Computed values

Compound	Symmetry	Method	Result
Y-Nb-Ru compound Y2NbRu3	P6_3/mmc	PBEsol	ξ_0 (clean limit) 20 nm; twice the first moment of the Eliashberg function α²F(ω) 190 meV²; superconducting gap variation over the Fermi surface 100 %; London penetration depth λ_L in the clean limit 100 nm; ω_log 12.0 meV
calcium cobalt platinum silicide CaCoPt2Si2	Cmmm	PBEsol	ξ_0 (clean limit) 7023 nm; twice the first moment of the Eliashberg function α²F(ω) 189 meV²; London penetration depth λ_L in the clean limit 40 nm; ω_log 15.4 meV
ordered Ta0.5Nb0.5	Cmmm	PBEsol	ξ_0 (clean limit) 34 nm; twice the first moment of the Eliashberg function α²F(ω) 270 meV²; superconducting gap variation over the Fermi surface 23 %; London penetration depth λ_L in the clean limit 32 nm; ω_log 13.4 meV
Ba-Pt-Cd-In compound BaPtCdIn2	I4mm	PBEsol	ξ_0 (clean limit) 330 nm; twice the first moment of the Eliashberg function α²F(ω) 52 meV²; superconducting gap variation over the Fermi surface 20 %; London penetration depth λ_L in the clean limit 52 nm; ω_log 6.7 meV
magnesium aluminum silicide MgAl2Si2	P-3m1	PBEsol	ξ_0 (clean limit) 2505 nm; twice the first moment of the Eliashberg function α²F(ω) 219 meV²; London penetration depth λ_L in the clean limit 79 nm; ω_log 15.7 meV
Li-Pd-In compound Li2PdIn	F-43m	PBEsol	ξ_0 (clean limit) 8995 nm; twice the first moment of the Eliashberg function α²F(ω) 162 meV²; London penetration depth λ_L in the clean limit 32 nm; ω_log 11.6 meV
lead arsenide Pb4As3	R-3m	PBEsol	ξ_0 (clean limit) 2483 nm; twice the first moment of the Eliashberg function α²F(ω) 59 meV²; London penetration depth λ_L in the clean limit 50 nm; ω_log 8.5 meV
La-Pd compound LaPd	Cmcm	PBEsol	ξ_0 (clean limit) 3022 nm; twice the first moment of the Eliashberg function α²F(ω) 38 meV²; London penetration depth λ_L in the clean limit 49 nm; ω_log 8.2 meV